First-principles data

Task: estimate the LDA result for the (10$\bar{1}$0) face of Y$_3$CoAl$_3$Sn$_2$ in P$\bar{6}$2m, No. 189 (thickness t = 6.2 Å) (remark: doubtful: it includes the strain energy of another functional's geometry).
Answer: surface energy 1.31 J/m²

Q: What does MACE-MPA-0 (machine-learned potential) give for the (11-20) surface of SrMg5P4 in P-3m1 (8.4 Å film)?
A: The surface energy is 0.81 J/m².

Task: estimate the LDA result for the (10$\bar{1}$0) face of KPbBi in P6$_3$mc, No. 186 (thickness t = 12.0 Å) (remark: doubtful: it includes the strain energy of another functional's geometry).
Answer: surface energy 0.59 J/m²

Q: What does MACE-MPA-0 (machine-learned potential) give for the (110) face of V$_2$WFe in Fm$\bar{3}$m, No. 225 (thickness t = 4.2 Å)?
A: The surface energy is 2.59 J/m².

Q: What does HSE12s give for the (010) surface of VMoAs4 in Cm (4.9 Å film) (remark: doubtful: it includes the strain energy of another functional's geometry)?
A: The surface energy is 1.61 J/m².

Task: estimate the LDA result for the (100) face of Ni$_2$CuAl in I4/mmm, No. 139 (thickness t = 3.7 Å) (remark: doubtful: it includes the strain energy of another functional's geometry).
Answer: surface energy 2.38 J/m²

Task: estimate the vdW-DF2 result for the (110) face of Zn$_3$S$_2$Se in Cmc2$_1$, No. 36 (thickness t = 3.8 Å) (remark: doubtful: it includes the strain energy of another functional's geometry).
Answer: surface energy 0.32 J/m²

Q: What does SevenNet-0 (machine-learned potential) give for the (100) face of VMn$_2$Al$_5$ in I4/mmm, No. 139 (thickness t = 7.6 Å)?
A: The surface energy is 1.38 J/m².